Calculations on the reaction MoO2(C2H4)Br* → MoO2Br* + C2H4* on Mo(110) with harmonic transition-state theory on RPBE//rev-vdW-DF2 yield a log10(kf/s⁻¹) at 200 °C of 9.5, a log10(kf/s⁻¹) at 300 °C of 10.2, a log10(kf/s⁻¹) at 400 °C of 10.7 and a log10(k_rev/s⁻¹) at 300 °C, per site at unit coverages of 6.5.

Calculations on the reaction Ru(C6H6)(chd)* + O* → Ru(cyclo[CCHCHCHCHCH])(chd)* + OH* on Ru(10-15) (chd: 1,3-cyclohexadiene) with harmonic transition-state theory on rev-vdW-DF2 (remark: this method missed its lab check on barriers) yield a base-10 logarithm of the per-site forward rate constant in s⁻¹ at 200 °C and unit coverages of 1.6, a base-10 logarithm of the per-site forward rate constant in s⁻¹ at 300 °C and unit coverages of 3.7, a base-10 logarithm of the per-site forward rate constant in s⁻¹ at 400 °C and unit coverages of 5.2 and a log10(k_rev/s⁻¹) at 300 °C, per site at unit coverages of -10.1.